Calculated properties

compound, case, functional, remark, result
bare (0001) face of ruthenium, "reaction HfCl4 → HfCl3* + Cl* at a full inhibitor layer of butanal (bound by butanal → C4H7O* + ½ H2; 3.8 per nm²), less one molecule per cell,, 1.57 nm² of surface per supercell", optB88-vdW//r2SCAN+rVV10, "not checked against measurements; the inhibitors move aside, over an unknown barrier", ΔE_rxn (separated reactants → adsorbed products) -2.52 eV
bare (110) face of molybdenum, "reaction Ru(C6H6)(chd) → C12H13Ru* + H* (by C-H scission; Ru(C6H6)(chd) = (benzene)(1,3-cyclohexadiene)ruthenium), 1.12 nm² of surface per supercell", r2SCAN+rVV10, not checked against measurements, "ΔE, separated reactants → adsorbed products, annealed surface -5.28 eV"